A Ga atom (with a share of the trapped electrons; neighbours O at 1.89, 1.90 and 1.91 Å; nearest metal Ga at 2.37 Å; 2.28 Å from the defect) at interstitial H (charge -1; as a hydroxyl; nearest metals Ga at 2.3 Å, Ga at 2.6 Å, In at 2.9 Å, Ga at 2.9 Å and Zn at 3.0 Å) in a-InGaZnO<sub>4</sub> (cooling rate 270 K/ps) was studied in HSE06 ΔSCF on r²SCAN geometries (remark: not checked against measurements; a learned potential made the glass; metals trap two of the electrons, and in HSE06 such forms are almost never as stable as charge +1; includes a lasting rearrangement of the glass; without the cell's charged background, about 0.2 eV higher per unit of positive charge), where its core-level Ga 2p binding-energy shift (relative to its element's mean in the defect-free film) equals -0.01 eV.